Ca2GaAlO5 (space group No. 46) / DFT-r2SCAN / D_calc: 4.02 g/cm3 / energy relative to competing phases: 15 meV per atom / cohesive energy: 5.70 eV per atom
BaNpO4(OH)·H2O (space group No. 2) / r²SCAN+rVV10 / D_calc: 5.58 g/cm3 / energy relative to competing phases: 36 meV per atom / cohesive energy: 5.05 eV per atom